{"formula": "IrRh2Ni2Al5", "sg": "R3m", "case": "(11-20) surface, 8.3 Å film", "xc": "N12", "remark": "doubtful: it includes the strain energy of another functional's geometry", "surface energy [J/m²]": 2.0}
{"formula": "Sc6FeSe2", "sg": "P-62m, hexagonal", "case": "(10-10) slab, 12.7 Å thick film", "xc": "HISS", "remark": "doubtful: it includes the strain energy of another functional's geometry", "surface energy [J/m²]": 0.5}
{"formula": "PbSn2Te3", "sg": "Immm", "case": "(010) surface, 9.5 Å film", "xc": "PBEsol", "surface energy [J/m²]": 0.3}
{"formula": "RhCoCuAl3", "sg": "Amm2, orthorhombic", "case": "(010) slab, 10.4 Å thick film", "xc": "rev-vdW-DF2", "remark": "doubtful: it includes the strain energy of another functional's geometry", "surface energy [J/m²]": 1.7}
{"formula": "La3Rh2CuIn3", "sg": "P-62m, hexagonal", "case": "(10-10) slab, 19.5 Å thick film", "xc": "HSEsol", "remark": "doubtful: it includes the strain energy of another functional's geometry", "surface energy [J/m²]": 1.1}
{"formula": "CaLa2HfO6", "sg": "P2_1/c, monoclinic", "case": "(010) slab, 11.9 Å thick film", "xc": "BEEF-vdW", "remark": "doubtful: it includes the strain energy of another functional's geometry", "surface energy [J/m²]": 1.0}
{"formula": "BaCrO4", "sg": "Cmcm", "case": "(001) surface, 4.0 Å film", "xc": "r²SCAN", "surface energy [J/m²]": 0.3}
{"formula": "RhPd2Cu5", "sg": "I4/mmm", "case": "(100) surface, 7.6 Å film", "xc": "PET-MAD-S 1.6 (machine-learned potential)", "surface energy [J/m²]": 1.8}
{"formula": "Hf2Ta2C3", "sg": "C2/m, monoclinic", "case": "(001) slab, 10.6 Å thick film", "xc": "rev-vdW-DF2", "remark": "doubtful: it includes the strain energy of another functional's geometry", "surface energy [J/m²]": 2.8}
{"formula": "YAu3Ga2", "sg": "C2/m, monoclinic", "case": "(001) slab, 12.7 Å thick film", "xc": "r²SCAN", "surface energy [J/m²]": 1.1}
{"formula": "Cs2PdTeO6", "sg": "P-3m1", "case": "(11-20) surface, 12.8 Å film", "xc": "SevenNet-0 (machine-learned potential)", "surface energy [J/m²]": 0.2}
{"formula": "Hf5RhSb2", "sg": "I4/mcm, tetragonal", "case": "(101) slab, 7.3 Å thick film", "xc": "PET-MAD-S 1.6 (machine-learned potential)", "surface energy [J/m²]": 1.7}
{"formula": "KCeSe4", "sg": "P4/nbm, tetragonal", "case": "(100) slab, 12.5 Å thick film", "xc": "PET-OMat-S (machine-learned potential)", "surface energy [J/m²]": 0.4}
{"formula": "orthorhombic MnCoGe", "case": "(010) slab, 3.7 Å thick film", "xc": "HSE06", "remark": "doubtful: it includes the strain energy of another functional's geometry", "surface energy [J/m²]": 0.9}
{"formula": "Y4IrAg3", "sg": "P4/mmm, tetragonal", "case": "(110) slab, 7.4 Å thick film", "xc": "r²SCAN", "surface energy [J/m²]": 1.1}
{"formula": "ZrSnS4", "sg": "P21", "case": "(100) surface, 12.5 Å film", "xc": "r²SCAN", "surface energy [J/m²]": 0.4}
{"formula": "In3Te2", "sg": "R-3m, rhombohedral", "case": "(11-20) slab, 8.6 Å thick film", "xc": "PET-MAD-S 1.6 (machine-learned potential)", "surface energy [J/m²]": 0.3}
{"formula": "Rb2CdF2Cl2", "sg": "I4/mmm, tetragonal", "case": "(100) slab, 6.9 Å thick film", "xc": "r²SCAN", "surface energy [J/m²]": 0.3}
{"formula": "Zr3Ga7", "sg": "C2/m, monoclinic", "case": "(110) slab, 7.7 Å thick film", "xc": "PET-OMat-S (machine-learned potential)", "surface energy [J/m²]": 1.3}
{"formula": "MgLa2SiO6", "sg": "I4/m, tetragonal", "case": "(100) slab, 10.7 Å thick film", "xc": "HSE06", "surface energy [J/m²]": 1.1}
{"formula": "Sc4ZrN5", "sg": "Immm, orthorhombic", "case": "(010) slab, 6.7 Å thick film", "xc": "HSE06", "remark": "doubtful: it includes the strain energy of another functional's geometry", "surface energy [J/m²]": 1.5}
{"formula": "Au8Al", "sg": "C2/m", "case": "(100) surface, 4.4 Å film", "xc": "HSE06", "remark": "doubtful: it includes the strain energy of another functional's geometry", "surface energy [J/m²]": 1.0}
{"formula": "La4YAu5", "sg": "P4/mmm, tetragonal", "case": "(110) slab, 10.4 Å thick film", "xc": "PET-OMAD-S (machine-learned potential)", "surface energy [J/m²]": 0.7}
{"formula": "La2OSe2", "sg": "Cmc2_1, orthorhombic", "case": "(100) slab, 8.3 Å thick film", "xc": "HISS+SOC", "remark": "doubtful: it includes the strain energy of another functional's geometry", "surface energy [J/m²]": 0.8}